DFT results

Y2In4O9 (P-3c1)
functional: DFT (r2SCAN)
mean atomic volume: 13.8 Å^3/atom

CaNi₄O₈ (P6₃/mmc, hexagonal)
functional: r2SCAN+U+rVV10
mean atomic volume: 11.8 Å^3/atom

W₂₄AsN₄₇ (P1, triclinic)
functional: r2SCANh
mean atomic volume: 20.4 Å^3/atom

Hf₉N₄S₈ (P3̄m1, trigonal)
functional: OFR2
mean atomic volume: 16.4 Å^3/atom

Al₄Ge₃O₁₂ (C2/m, monoclinic)
functional: DFT (r2SCAN)
mean atomic volume: 9.7 Å^3/atom

AgPd7O12 (P2/m)
functional: DFT (r2SCAN)
mean atomic volume: 11.3 Å^3/atom

RhTaVO₆ (P4₂nm, tetragonal)
functional: r2SCAN+U
mean atomic volume: 10.7 Å^3/atom

NaZnSbSe₄ (I4̄, tetragonal)
functional: r2SCAN+rVV10
mean atomic volume: 28.2 Å^3/atom

Zr₈Ru₂N₅ (P4/nmm, tetragonal)
functional: DFT (r2SCAN)
mean atomic volume: 14.2 Å^3/atom

CsAuSn₁₅Te₁₅ (P1, triclinic)
functional: r2SCAN+rVV10
mean atomic volume: 32.2 Å^3/atom

Tl2Mg13Cd4Te18 (Pmm2)
functional: DFT (r2SCAN)
mean atomic volume: 34.4 Å^3/atom

Rb₂Sr₂GeNb₂O₁₀ (I4mm, tetragonal)
functional: DFT (r2SCAN)
mean atomic volume: 14.2 Å^3/atom